According to RPBE on r2SCAN+rVV10 geometries, a shorted capacitor of polar (Pca21) Hf0.5Zr0.5O2 (001) between W(110) electrodes (8 cation planes thick, ordered alloy, bcc W strained to fit the film, abrupt single-domain model, polarization counted from cubic fluorite, with Mg in place of all the outermost cations and 1 O removed for each outermost cation at its top interface) (remark: not checked against measurements; such voltages were far off in lab checks, mostly with the wrong sign) has a V$_{built}$-in (top-electrode minus bottom-electrode electron barrier, zero electric displacement) of 0.76 V. According to PBEsol on r2SCAN+rVV10 geometries, the Mo/o-HfO$_{2}$/Mo stack in short circuit ((001)-oriented Pca2_1 film, (110)-oriented metal) (8 cation planes thick, bcc Mo strained to fit the film, abrupt single-domain model, polarization counted from cubic fluorite, with 1/2 O added for each outermost cation at its top interface) (remark: not checked against measurements; such voltages were far off in lab checks, mostly with the wrong sign) has a V$_{built}$-in (top-electrode minus bottom-electrode electron barrier, zero electric displacement) of -0.35 V. At the RPBE on r2SCAN+rVV10 geometries level, the Pt(111)/wz-Al$_{0.67}$Sc$_{0.33}$N(0001)/Pt(111) heterostructure under short-circuit conditions (8 cation planes thick, ordered alloy with zigzag chains of the rarer cation, fcc Pt strained to fit the film, abrupt single-domain model, with Ru in place of the metal of the electrode's first plane at its top interface) (remark: not checked against measurements; an electrode reconstructed; such voltages were far off in lab checks, mostly with the wrong sign) shows a V$_{built}$-in (top-electrode minus bottom-electrode electron barrier, zero electric displacement) of -0.28 V. According to TASK on r2SCAN+rVV10 geometries, a shorted capacitor of polar (Pca21) Hf0.5Zr0.5O2 (001) between N-ended TiN(111) electrodes (8 cation planes thick, ordered alloy, rock-salt TiN strained to fit the film, abrupt single-domain model, polarization counted from cubic fluorite, with 1 O removed for each outermost cation at its top interface) (remark: not checked against measurements; an electrode reconstructed; such voltages were far off in lab checks, mostly with the wrong sign) has a V$_{built}$-in (top-electrode minus bottom-electrode electron barrier, zero electric displacement) of -1.44 V. According to RPBE on r2SCAN+rVV10 geometries, a shorted capacitor of polar (Pca21) Hf0.5Zr0.5O2 (111) between Pt(111) electrodes (6 cation planes thick, ordered alloy, fcc Pt strained to fit the film, abrupt single-domain model, polarization counted from cubic fluorite, with Ta in place of all the outermost cations and 1/2 O added for each outermost cation at its top interface) (remark: not checked against measurements; an electrode reconstructed; such voltages were far off in lab checks, mostly with the wrong sign) has a V$_{built}$-in (top-electrode minus bottom-electrode electron barrier, zero electric displacement) of -0.33 V. At the r2SCAN+rVV10 level, the W/o-HfO$_{2}$/W stack in short circuit ((001)-oriented Pca2_1 film, (110)-oriented metal) (8 cation planes thick, bcc W strained to fit the film, abrupt single-domain model, polarization counted from cubic fluorite, with 1/2 N added for each outermost cation at its top interface) (remark: not checked against measurements; such voltages were far off in lab checks, mostly with the wrong sign) shows a V$_{built}$-in (top-electrode minus bottom-electrode electron barrier, zero electric displacement) of -0.10 V. According to TASK on r2SCAN+rVV10 geometries, a shorted metal-ferroelectric-metal structure of Pca2_1 ZrO$_{2}$(001) with Ti-terminated TiN(111) as top and bottom electrodes (8 cation planes thick, rock-salt TiN strained to fit the film, abrupt single-domain model, polarization counted from cubic fluorite, with 1 O removed for each outermost cation at its top interface) (remark: not checked against measurements; a band edge is near the Fermi level in r2SCAN+rVV10, so carriers may spill into the film; electrons in the film probably pin an interface's barrier; such voltages were far off in lab checks, mostly with the wrong sign) has a V$_{built}$-in (top-electrode minus bottom-electrode electron barrier, zero electric displacement) of 0.07 V. According to r2SCAN+rVV10, the W(110)/wz-Al$_{0.67}$Sc$_{0.33}$N(0001)/W(110) heterostructure under short-circuit conditions (8 cation planes thick, ordered alloy with zigzag chains of the rarer cation, bcc W strained to fit the film, abrupt single-domain model, with 1/3 N removed for each outermost cation at its top interface) (remark: not checked against measurements; such voltages were far off in lab checks, mostly with the wrong sign) has a V$_{built}$-in (top-electrode minus bottom-electrode electron barrier, zero electric displacement) of -0.18 V.